| Compound | Case | Functional | Remark | NQCC C_Q for ¹⁷O [MHz] | Electric field gradient asymmetry parameter |
|---|---|---|---|---|---|
| amorphous InGaZnO4 with a low mass density of 5.53 g cm⁻³ | O atom (bonded to 1 In, 1 Ga and 1 Zn; to 1 In, 1 Ga and 2 Zn without the defect; 2.84 Å from the defect) at an O vacancy holding one H (charge +1; as H on metal; the missing O was bonded to 2 In and 1 Ga; nearest metals In at 2.0 Å, In at 2.2 Å, Ga at 2.9 Å, Ga at 3.1 Å and Zn at 3.2 Å) | DFT-r2SCAN | such values missed their lab check; a learned potential made the glass | 4.78 | 0.14 |